[HSE06] ordered Ga0.25Al0.75P (#215), F-for-P substitution, chemically ordered alloy: nearest-neighbour F–Al distance, charge state +2 = 1.90 Å, Δr(F) from the lattice site, q = +2 = 0.83 Å, nearest-neighbour F–Al distance, charge state 0 = 1.86 Å, Δr(F) from the lattice site, q = 0 = 1.24 Å
[r2SCAN] ordered In0.25Al0.75P (#215), F-for-P substitution, chemically ordered alloy: nearest-neighbour F–Al distance, charge state +2 = 1.92 Å, Δr(F) from the lattice site, q = +2 = 0.84 Å, nearest-neighbour F–Al distance, charge state 0 = 1.88 Å, Δr(F) from the lattice site, q = 0 = 1.25 Å